DFT results

| Crystal | Case | Theory | Remark | Segregation energy from a substitutional site in bulk CuAl2 (negative if bound) (most stable site) [eV] |
|---|---|---|---|---|
| Ag occupying an Al site at the coincidence-site-lattice Σ5 (310)[001] symmetric tilt boundary in θ-CuAl2 | areal solute density 1/0.91 nm⁻² | RPBE | not checked against measurements | -0.46 |